Computed values

According to r2SCAN, As migration by the interstitial mechanism in α-Al2O3 in R-3c (path: the lowest for long-range travel, charge -1) (remark: not checked against measurements) has a migration barrier of 1.31 eV, a pressure derivative of the migration barrier, dE_m/dP of 6.4 Å³, a strain derivative of the migration barrier for biaxial strain in the (001) plane (tensile positive) of 20 meV/%, a lower limit over orientations of the slope of hopping barrier versus tensile strain, uniaxial loading along [100] of -12 meV/% and a highest change in migration barrier per unit tensile strain over all orientations, uniaxial stress along [100] of 42 meV/%.
According to HSE06 (relaxed in HSE06), V_O defect in amorphous In-Zn oxide, In/Zn = 1/1 (number of atoms: 162, sample index: 4) (remark: a learned potential made the glass; not checked against measurements; the highest saddle's energy is only estimated) has a minimax barrier for long-range diffusion starting at the lowest-energy site, charge state +2 of 1.47 eV.